DFT results

Compound  Case  Theory  Result
P21/c HfO$_{2}$ co-doped with 3.12% La and 3.12% Y on the cation sublattice, charge-compensated by vacancies on 1.56% of O sites  stress-free, one quasi-random Hf30LaYO63 cell  r2SCAN+rVV10  effective coordination of La atoms 5.8; mean bond distance of La to its bonded neighbours 2.359 Å; effective coordination of Hf atoms 6.6; mean bond distance of Hf to its bonded neighbours 2.125 Å; effective coordination of Y atoms 6.8; mean bond distance of Y to its bonded neighbours 2.250 Å
P21/c ZrO$_{2}$ co-doped with 3.12% La on the cation sublattice and 1.56% H on the anion sublattice  stress-free, one quasi-random Zr31LaO63H cell  r2SCAN+rVV10  effective coordination of La atoms 6.7; mean bond distance of La to its bonded neighbours 2.336 Å; effective coordination of Zr atoms 6.7; mean bond distance of Zr to its bonded neighbours 2.142 Å; effective coordination of O atoms 3.4; mean bond distance of O to its bonded neighbours 2.146 Å
t-Hf$_{0.5}$Zr$_{0.5}$O$_{2}$ (space group P42/nmc) co-doped with 6.25% La and 6.25% Gd on cation sites plus 3.12% compensating V_O per O site  stress-free, one quasi-random Hf14Zr14La2Gd2O62 cell  r2SCAN+rVV10  effective coordination of La atoms 7.8; mean bond distance of La to its bonded neighbours 2.438 Å; effective coordination of Hf atoms 6.6; mean bond distance of Hf to its bonded neighbours 2.137 Å; effective coordination of Zr atoms 6.9; mean bond distance of Zr to its bonded neighbours 2.161 Å
HfO$_{2}$:La (Pca2₁, 6.25% cation-site substitution, 1.56% of O sites vacant for charge balance)  clamped to the polar phase's (001) plane at -2% biaxial strain, in its own lowest orientation, one quasi-random Hf30La2O63 cell  r2SCAN+rVV10  effective coordination of La atoms 6.4; mean bond distance of La to its bonded neighbours 2.387 Å; effective coordination of Hf atoms 6.6; mean bond distance of Hf to its bonded neighbours 2.127 Å; effective coordination of O atoms 3.3; mean bond distance of O to its bonded neighbours 2.131 Å
antipolar o-HfO$_{2}$ (Pbca) with 6.25% of cation sites occupied by La and 6.25% by Ta  clamped to the polar phase's (001) plane at 0% biaxial strain, in its own lowest orientation, one quasi-random Hf28La2Ta2O64 cell  r2SCAN+rVV10  effective coordination of La atoms 6.9; mean bond distance of La to its bonded neighbours 2.369 Å; effective coordination of Hf atoms 6.8; mean bond distance of Hf to its bonded neighbours 2.136 Å; effective coordination of Ta atoms 6.8; mean bond distance of Ta to its bonded neighbours 2.053 Å